Calculated properties

According to rVV10, Bi substituting for Ti in TiMnTe4 [P-3m1] (1 in 4) has a density of states within about 0.4 eV of the Fermi level of 0.585 states/eV per atom, a spin polarisation near the Fermi level of -9.73 %, a net spin moment of the cell of 11.64 μB and a largest spin moment on one atom of 3.274 μB.
According to rMS-RPBEl, Cu at the Os position (Cu_Os) in CsCl-type osmium monosilicide (1 of 16 replaced) has a density of states within about 0.4 eV of the Fermi level of 0.210 states/eV per atom.
At the r2SCAN meta-GGA level, Hf at the Nb position (Hf_Nb) in niobium nitride Nb₄N₅ [I4/m] (doped with 6.25% hafnium) shows a density of states within about 0.4 eV of the Fermi level of 0.207 states/eV per atom.
At the DFT (PBEsol) level, Hf at the Ti position (Hf_Ti) in TiPo [P6₃/mmc] (doped with 25% hafnium) shows a density of states within about 0.4 eV of the Fermi level of 0.738 states/eV per atom.
At the DFT (PBEsol) level, a neutral missing Rb atom (v_Rb) in rubidium palladium fluoride RbPd₂F₅ [Imma] (periodic cell with 32 atoms) shows a density of states within about 0.4 eV of the Fermi level of 0.533 states/eV per atom.
At the DFT-LDA level, the Co-Pt-Ni compound Co₂PtNi₆ [C2/m] shows a density of states within about 0.4 eV of the Fermi level of 1.375 states/eV per atom, a spin polarisation near the Fermi level of -59.24 % and a largest spin moment on one atom of 1.685 μB.
According to r2SCAN+SOC, Nb at the Hf position (Nb_Hf) in hafnium zirconium nitride HfZr₃N₂ [Cmmm] (1 of 4 replaced) has a density of states within about 0.4 eV of the Fermi level of 0.431 states/eV per atom.
According to r2SCAN+D3(BJ)-ATM, a neutral Ru-on-Ge antisite (Ru_Ge) in niobium ruthenium germanide NbRuGe [P6̄m2] (periodic cell with 36 atoms) has a density of states within about 0.4 eV of the Fermi level of 0.606 states/eV per atom.
At the HSE06 hybrid DFT level, Ni at the Nb position (Ni_Nb) in C15 NbCr₂ [Fd3̄m] (1 of 8 replaced) shows a density of states within about 0.4 eV of the Fermi level of 0.563 states/eV per atom.
According to r2SCAN+D3(BJ), a neutral S vacancy (site 2 of 5) in TaW3S5Se3 [Pm] (24-atom cell) has a density of states within about 0.4 eV of the Fermi level of 0.263 states/eV per atom.
According to N12, a neutral Cu-on-Ru antisite (Cu_Ru) in Ru-Cu-Al compound RuCuAl₆ [P2/m] (periodic cell with 32 atoms) has a density of states within about 0.4 eV of the Fermi level of 0.407 states/eV per atom.
According to DFT-LDA, the chromium indium selenide Cr₂InSe₄ [I4₁/amd] has a density of states within about 0.4 eV of the Fermi level of 0.358 states/eV per atom, a spin polarisation near the Fermi level of 30.06 % and a largest spin moment on one atom of 3.439 μB.
At the HSE12s level, Co at the Rh position (Co_Rh) in yttrium rhodium aluminum germanide YRhAl₄Ge₂ [R3̄m] (1 of 4 replaced) shows a density of states within about 0.4 eV of the Fermi level of 0.222 states/eV per atom.
According to DFT (PBEsol), a neutral missing Ni atom (v_Ni) (site 2 of 3) in Co-Ni-Al compound CoNi₃Al₂ [P4mm] (periodic cell with 24 atoms) (remark: doubtful) has a density of states within about 0.4 eV of the Fermi level of 0.931 states/eV per atom and a net spin moment of the cell of 3.609 μB.
At the HSE06 hybrid DFT level, a neutral Ca-on-Ba antisite (Ca_Ba) in Ba-Sr-Ca compound Ba₄Sr₄Ca₅ [P1̄] (periodic cell with 26 atoms) shows a density of states within about 0.4 eV of the Fermi level of 1.093 states/eV per atom.
According to HISS, Sr substituting for Mo in Mo [Im-3m] (3.12% Sr) has a density of states within about 0.4 eV of the Fermi level of 0.407 states/eV per atom.